Computed values

When GeSc2S2Te2 (Imm2) is calculated with DFT-r2SCAN, the longest center-to-vertex distance in the Sc coordination polyhedron is 2.975 angstrom.
When Sc2Cu6Ge (C2/m) (at 3 GPa) is calculated with DFT-r2SCAN, the longest center-to-vertex distance in the Sc coordination polyhedron is 3.390 angstrom and the relative volume variation is -2.300 %.
When Sc2Si4O11 (P-1) is calculated with r2SCAN+D3(BJ), the longest center-to-vertex distance in the Sc coordination polyhedron is 2.086 angstrom.
When Sc₃CuO (Cmcm) (uniaxially strained by +2% along [100]) is calculated with DFT-r2SCAN, the longest center-to-vertex distance in the Sc coordination polyhedron is 2.281 angstrom and the average strain perpendicular to the loading direction is -0.556 %.
When Y₆ScGaN₈ (P2/m) (+1.5% isotropic strain within the (001) plane) is calculated with DFT-r2SCAN, the longest center-to-vertex distance in the Sc coordination polyhedron is 2.384 angstrom and the ε⊥ (normal to the (001) plane) is -0.738 %.
When ScZr₂In₃ (Cmmm) (-1.2% isotropic strain within the (010) plane) is calculated with DFT-r2SCAN, the longest center-to-vertex distance in the Sc coordination polyhedron is 3.164 angstrom and the ε⊥ (normal to the (010) plane) is 1.081 %.
We ran DFT-r2SCAN on Ga2Sc3N5 (C2/m) (+3% biaxial strain in the (010) plane) and found that its longest center-to-vertex distance in the Sc coordination polyhedron is 2.328 angstrom and its ε⊥ (normal to the (010) plane) is -2.151 %.
When In₃Sc₂N₅ (C2/m) (uniaxially strained by +3% along [001]) is calculated with DFT-r2SCAN, the longest center-to-vertex distance in the Sc coordination polyhedron is 2.333 angstrom and the average strain perpendicular to the loading direction is -0.560 %.